Within r2SCAN ΔSCF on r2SCAN+rVV10 geometries, a surface Hf atom (bonded to 4 O, and to O of the adsorbate; 0.8 Å below the adsorbate-free surface's top heavy atom) beside reacted iPrOH (split into C3H7O (on Hf) and H (on O)) on clean monoclinic HfO$_{2}$(001) surface (surface coverage 0.95 nm⁻²) (remark: its lab check passed, but had no case like this; the surface is metastable, as it has a lower form; other products may be lower; less sure for a transition metal in a compound) is found to have a Hf 4f7/2 BE shift from the substrate signal of -0.36 eV, an initial-state Hf 4f7/2 chemical shift referenced to the substrate signal of -0.60 eV and a Hf 4f7/2 final-state shift vs. the substrate line of 0.24 eV.